Simulation summary

When MgS2 [Pnnm] is calculated with PET-OMAD-S (machine-learned potential) (remark: without LO-TO splitting), the highest phonon wavenumber at q = 0 (without LO–TO splitting) is 493 1/cm.